At the DFT-PBEsol level, SiIn in Fm-3m shows a heat of formation of 0.37 eV atom⁻¹.
According to HSE06@PBE, Hf₃Se₂S₄ in P-1 has a calculated direct gap E_g,dir of 2.277 eV.
At the DFT-PBE level, ordered ZnS₀.₆Se₀.₄ in R3m shows a length of lattice vector a of 3.931 angstrom, a c lattice constant of 48.30 angstrom, a volumetric mass density of 4.478 g/cm^3 and an average nearest-neighbor distance ⟨d_NN⟩ of 2.381 angstrom.
At the MACE-MPA-0 (machine-learned potential) level, ordered PbZr₀.₅Hf₀.₅O₃ in R3m shows a lowest ω_opt(Γ) (< 0 if imaginary) of -57.46 cm⁻¹.